Compound & System & Functional & Remark & Ge 3d5/2 core ionization energy (relative to the vacuum level of the surface with no adsorbate, calibrated using one experimental peak) [eV] & Ge 3d5/2 chemical shift referenced to the substrate's own Ge 3d5/2 line [eV] & Initial-state contribution to the substrate-referenced germanium 3d5/2 binding-energy shift [eV] & Final-state contribution to the Ge 3d5/2 core-level shift relative to the substrate peak [eV] \\
\hline
bare Ge(100), with buckled dimers (p(2×2)) & surface Ge atom (bonded to 3 Ge, and to Ga of the adsorbate; 0.2 Å below the adsorbate-free surface's top heavy atom) beside intact adsorbed GaMe3, coverage 0.78 per nm² & r²SCAN ΔSCF on r²SCAN+rVV10 geometries & its lab check passed, but had no case like this; a 3p hole stands in for the 3d one; at best metastable, as a reacted form is lower & 33.33 & -0.47 & -0.48 & 0.01 \\